Calculated properties

According to r²SCAN+rVV10, neutral Vac(O) in spinel Ni2GeO4 (28-atom cell) has a calculated maximum gap around the Fermi energy of 0.810 eV and a calculated E_LUMO − E_HOMO of 0.810 eV.